Calculated properties

Formula, Method, Remark, Result
"Al2O3-ZrO2-HfO2 glass (34.7 mol% ZrO2 and 26.4 mol% HfO2, balance Al2O3)", r²SCAN with HSE06's shift, a learned potential made the glass, calculated band gap energy by the Tauc method 5.62 eV; optical constant n at 633 nm 1.898
amorphous Ge18As13Se69, a learned potential, -, density ρ 4.005 g/cc; atomic number density ρ_0 31.20 atoms/nm³; mean coordination number 2.495
amorphous Sn56Mg21Ga16In7 oxide, r²SCAN+rVV10, a learned potential made the glass, density ρ 5.983 g/cc; Young modulus 135 GPa; mean coordination of the cations 5.56; average distance between bonded atoms 2.048 Å; formation energy per atom (E_form) -2.00 eV/atom
amorphous Sn35Zr28Zn21In16 oxide, r²SCAN+rVV10, a learned potential made the glass, density ρ 6.104 g/cc; Young modulus 118 GPa; mean coordination of the cations 5.65; average distance between bonded atoms 2.090 Å; formation energy per atom (E_form) -2.30 eV/atom